Simulation summary

We ran TM on Y₃Ga₂InN₆ (space group C2/m) and found that its ΔH_f is -0.85 eV atom⁻¹.
When Ta3NbSe8 (space group R3m) is calculated with HSE06+D3(BJ), the DOS within ~0.4 eV of E_F is 0.435 states/eV per atom and the frequency of the highest optical mode at Γ in the computed cell is 286.8 cm^-1.
When BeSe₂ (space group Pa-3) is calculated with N12, the min. optical phonon freq. at Γ (imag. as negative) is 122.3 cm^-1 and the n_e − n_o is 0.000.
We ran r2SCAN on Zr₂CSn MAX phase and found that its average volume per atom is 18.1 Å³ per atom.
We ran PET-OMat-S+D3(BJ) (machine-learned potential) on Zn₃Cd₂In₂S₈ (space group F222) (-3.6% biaxial strain in the (001) plane, other dimensions held) and found that its E_strain is 23.31 meV atom⁻¹ and its direction-averaged in-plane stress σ_ip (positive for tension) is -4.925 GPa.
We ran PBEsol on Cu₂ZrP₂ (space group P-3m1) (+1.5% uniaxial strain along [0001]) and found that its DOS within ~0.2 eV of E_F is 0.154 states/eV per atom, its E_strain is 2.018 meV atom⁻¹ and its uniaxial tensile stress (negative in compression) is 2.843 GPa.
We ran HSE06 on W₂MoSi₆ (space group Fmmm) and found that its DOS within ~0.2 eV of E_F is 0.052 states/eV per atom.
We ran optB86b-vdW on CoCuAl₄ (space group R-3m) and found that its ΔH_f is -0.27 eV atom⁻¹.
When AgAlSO₅ (space group C2/c) is calculated with r2SCAN, the average electron effective mass is 0.46 m0.
When Ti₂PdSi₂ (space group P4/mbm) is calculated with LDA (remark: doubtful: it includes the strain energy of another functional's geometry), the ΔH_f is -0.87 eV atom⁻¹.
We ran r2SCAN on MoAlC (space group P4/nmm) (on the lattice of NbAlC) and found that its bulk resistivity × MFP, c direction is 35.05 10⁻¹⁶ Ω m².
We ran PBEsol on CdPtH₆ (space group R-3) (remark: doubtful) and found that its hole conductivity effective mass (directional harmonic mean) is 0.390 m0.
We ran HSE06 on Ga2AlPAs2 (space group Imm2) and found that its calculated band gap is 2.01 eV.
When Ga₂AlP₃ (space group I-4m2) (+3% biaxial strain in the (001) plane, other dimensions held) is calculated with GFN1-xTB (tight binding), the E_strain is 18.00 meV atom⁻¹ and the direction-averaged in-plane stress σ_ip (positive for tension) is 4.057 GPa.
When Hg₂Be₄S₃Se₃ (space group P3m1) is calculated with r2SCAN, the lattice constant a is 3.755 Å, the c is 18.98 Å, the volumetric mass density is 5.522 g/cc and the mean nearest-neighbour distance is 2.199 Å.
When LiYC (space group F-43m) is calculated with PBEsol (remark: doubtful), the ε_∞ (isotropic average) is 12.09 and the long-wavelength refractive index n_∞ averaged over polarisation directions is 3.477.